Simulation summary

Co$_{2}$B (I4/mcm), -0.8% (001) biaxial strain
functional: optB88-vdW
magnetic moment per atom: 0.61 μ_B/atom
expt.: unstrained Co2B (Al2Cu type, I4/mcm): saturation moment per atom = 0.507 μB (bulk magnetic measurements)